Calculated properties

crystal, case, functional, remark, result
gas-phase insertion reaction of SiCl2 with GaF3 giving Ga(SiCl2F)F2, -, PBE0-D3(BJ)//ωB97X-D3(BJ), -, enthalpy of reaction at 298 K -240.6 kJ mol⁻¹
second transition state in the aqueous oxidation of the Si-Si bond of Si(OH)3-SiH3 (a cluster model of silicon) by peracetic acid, "3 further explicit waters, etchant at 1 mol/L, multistep oxidation; at this point: Si-O forms, Si-Si breaks and O-O breaks", ωB97M-V/SMD//B3LYP-D4, -, Wiberg bond index of the Si–Si bond to the leaving group 0.72; net atomic charge of the silicon centre from intrinsic atomic orbitals 1.57 e; IAO atomic charge on the departing Si atom 0.31 e
a free-standing (001) film of 12 cation layers cut from polar orthorhombic (Pca21) ZrO2, "polar axis c, with 1 × (F⁻ added on the positive face and O replaced by F on the negative face) per 27 Å² cell", one-shot HSE06 on r2SCAN+rVV10 orbitals and geometries, not checked against measurements; the k-mesh can miss a band edge, IP of the P+ surface 7.43 eV; IP on the negative side of the polarization 8.07 eV; EA (positive polar face) 2.23 eV; χ (P⁻ surface) 2.87 eV; calculated Eg (counting any surface states) 5.2 eV
fluorine substituting for oxygen in amorphous indium gallium zinc oxide (In:Ga:Zn = 1:4:1), "q = +1, μ3-fluoride, Ga–F = 1.89, 2.03, 2.31 Å", r²SCAN, a learned potential made the glass, harmonic wavenumber of the highest localised defect vibration (host immobilised) 470 cm^-1; q_Bader of that F -0.80 e